r2SCAN run on rhombohedral Mg2Ni3Ge in R-3m finished: density = 6.12 g/cm³, energy above competing phases = -57 meV/atom, cohesive energy = 3.90 eV/atom, states at Fermi level = 0.38 per eV per atom
r2SCAN run on BiTaO4 in C2/c finished: density = 9.53 g/cm³, energy above competing phases = 40 meV/atom, cohesive energy = 5.99 eV/atom [observed: BiTaO4 (phase not stated): density = 9.149 g/cm³ (from XRD lattice parameters)]
r2SCAN run on KNaCd3O4 in Cm finished: density = 5.12 g/cm³, energy above competing phases = 19 meV/atom, cohesive energy = 3.11 eV/atom
r2SCAN run on orthorhombic EuRh2Sb in Cmcm finished: density = 10.02 g/cm³, energy above competing phases = 156 meV/atom, cohesive energy = 4.47 eV/atom, states at Fermi level = 0.92 per eV per atom
r2SCAN run on tetragonal SrAgGe3 in I4mm finished: density = 6.25 g/cm³, energy above competing phases = 77 meV/atom, cohesive energy = 3.54 eV/atom, states at Fermi level = 0.27 per eV per atom
r²SCAN+rVV10 run on tetragonal CsSnIBr2 in P4/mbm finished: density = 4.46 g/cm³, energy above competing phases = 6 meV/atom, cohesive energy = 2.99 eV/atom
PBE run on CuMn2Cl6 in C2/m finished: density = 2.69 g/cm³, energy above competing phases = 13 meV/atom, cohesive energy = 3.13 eV/atom, states at Fermi level = 0.75 per eV per atom
PBE run on orthorhombic Ta2Os in Cmcm finished: density = 18.22 g/cm³, energy above competing phases = 45 meV/atom, cohesive energy = 8.51 eV/atom, states at Fermi level = 0.59 per eV per atom
r2SCAN run on rhombohedral Cu3Co2ScO8 in R-3m finished: density = 5.49 g/cm³, energy above competing phases = 123 meV/atom, cohesive energy = 4.80 eV/atom, states at Fermi level = 0.53 per eV per atom
r2SCAN run on monoclinic Li3ScIrO6 in C2 finished: density = 5.17 g/cm³, energy above competing phases = 54 meV/atom, cohesive energy = 5.03 eV/atom
PBE run on orthorhombic NbPS in Immm finished: density = 5.27 g/cm³, energy above competing phases = 58 meV/atom, cohesive energy = 5.36 eV/atom, states at Fermi level = 0.64 per eV per atom [observed: density = 5.29 g/cm³ (powder)]
r²SCAN+rVV10 run on triclinic LiTaNbO5(OH) in P1 finished: density = 5.94 g/cm³, cohesive energy = 6.28 eV/atom
r2SCAN run on cubic LiGaSi in F-43m finished: density = 3.52 g/cm³, energy above competing phases = 37 meV/atom, cohesive energy = 3.24 eV/atom
PBE run on C15 PuPt2 finished: density = 18.29 g/cm³, energy above competing phases = -84 meV/atom, cohesive energy = 5.65 eV/atom, states at Fermi level = 3.20 per eV per atom
r2SCAN run on Al2Si4O11 in P1 finished: density = 2.78 g/cm³, cohesive energy = 6.44 eV/atom
PBE run on HfTa2O7 in C2/c finished: density = 8.62 g/cm³, cohesive energy = 7.47 eV/atom
r²SCAN+U run on orthorhombic Ac2Ni2O5 in Pbam finished: density = 8.92 g/cm³, energy above competing phases = 49 meV/atom
r²SCAN+rVV10 run on tetragonal ordered Na0.5Li0.5In0.5Ga0.5Te2 in I-4 finished: density = 4.52 g/cm³, cohesive energy = 3.01 eV/atom
PBE+U run on tetragonal Pb2Fe2O5 in I-4m2 finished: density = 6.48 g/cm³ [observed: Pb2Fe2O5 (tetragonal): density = 8180 kg/m³]
r²SCAN+rVV10 run on orthorhombic ordered PbBr0.5Cl1.5 in Pmn2_1 finished: density = 6.26 g/cm³, energy above competing phases = 3 meV/atom, cohesive energy = 3.30 eV/atom
PBE run on tetragonal chromium(II) sulfide in P4_2/mmc finished: density = 3.59 g/cm³, cohesive energy = 3.98 eV/atom [observed: CrS (phase not stated): density = 4.1 g/cm³, cohesive energy = 824 kJ/mol (heats of formation)]
r2SCAN run on tetragonal BaNi2Sb2 in P4/nmm finished: density = 7.53 g/cm³, cohesive energy = 3.85 eV/atom, states at Fermi level = 0.661 per eV per atom
r2SCAN run on hexagonal LaAuSn in P-6m2 finished: density = 9.54 g/cm³, energy above competing phases = 44 meV/atom, cohesive energy = 4.45 eV/atom, states at Fermi level = 0.24 per eV per atom
r2SCAN run on CsVI3 in P63/mmc finished: density = 4.68 g/cm³, energy above competing phases = -34 meV/atom, cohesive energy = 3.09 eV/atom